First-principles data

Crystal	System	Method	Remark	ΔE vs. polar Pca21 film [meV per formula unit]
polar orthorhombic (Pca21) ZrO2 with Ti on 12.5% of the cation sites	clamped to the polar phase's (111) plane at 0% biaxial strain, in its own lowest orientation, one quasi-random Zr28Ti4O64 cell	r2SCAN+rVV10	not checked against measurements	0.0
Sc-doped tetragonal (P42/nmc) ZrO2 with Sc on 12.5% of cation sites and compensating vacancies on 3.12% of O sites	polar-phase (001) in-plane lattice, ε∥ = +2%, this phase in its lowest-energy epitaxial orientation, single quasirandom Zr28Sc4O62 supercell	r2SCAN+rVV10	this method missed its lab check; the polar phase is strongly distorted; the tetragonal cell is distorted, and is tetragonal only on average	-25.7
scandium-doped Hf0.5Zr0.5O2 in the polar Pca2_1 phase, Sc on 12.5% of cation sites with compensating V_O on 3.12% of O sites	polar-phase (001) in-plane lattice, ε∥ = 0%, this phase in its lowest-energy epitaxial orientation, single quasirandom Hf14Zr14Sc4O62 supercell	r²SCAN	not checked against measurements	0.0
polar orthorhombic (Pca21) HfO2 with Gd on 6.25% of the cation sites and compensating vacancies on 1.56% of the O sites	clamped to the polar phase's (111) plane at -3% biaxial strain, in its own lowest orientation, one quasi-random Hf30Gd2O63 cell	GGA-PBEsol	not checked against measurements	-3.9